Simulation summary

| formula | space group | method | spin magnetisation [T] |
|---|---|---|---|
| Sc$_{2}$MgMn | P4/mmm, #123 | r2SCAN + spin-orbit coupling | 0.38 |
| Ti$_{5}$CrFe$_{4}$ | P4/mmm, #123 | r2SCAN + spin-orbit coupling | 0.13 |
| MnNi$_{5}$Zn$_{4}$ | P4/mmm, #123 | r2SCAN + spin-orbit coupling | 0.55 |
| CrCo7 | Fm-3m | r2SCAN + spin-orbit coupling | 1.15 |
| Sc$_{2}$Co$_{3}$Pd | P6$_{3}$/mmc, #194 | r2SCAN + spin-orbit coupling | 0.44 |
| TiMn2Co | F-43m | r2SCAN + spin-orbit coupling | 0.22 |
| Zr$_{3}$Mn$_{2}$Ag | P4/mmm, #123 | r2SCAN + spin-orbit coupling | 0.49 |
| TaNi$_{4}$Ir | F$\bar{4}$3m, #216 | r2SCAN + spin-orbit coupling | 0.28 |
| CrCo$_{5}$Ga$_{4}$ | P4/mmm, #123 | r2SCAN + spin-orbit coupling | 0.41 |
| Mn$_{2}$TaGa | Fm$\bar{3}$m, #225 | r2SCAN + spin-orbit coupling | 1.02 |
| VCoRuSi | F$\bar{4}$3m, #216 | r2SCAN + spin-orbit coupling | 0.48 |
| CrNiRuGa | F$\bar{4}$3m, #216 | r2SCAN + spin-orbit coupling | 0.70 |
| Mn$_{5}$FeCo$_{4}$ | P4/mmm, #123 | r2SCAN + spin-orbit coupling | 1.78 |
| Ti$_{4}$FeCo$_{5}$ | P4/mmm, #123 | r2SCAN + spin-orbit coupling | 0.74 |
| MgMnNiRh | F$\bar{4}$3m, #216 | r2SCAN + spin-orbit coupling | 0.98 |
| CrPTe | P2$_{1}$3, #198 | r2SCAN + spin-orbit coupling | 0.57 |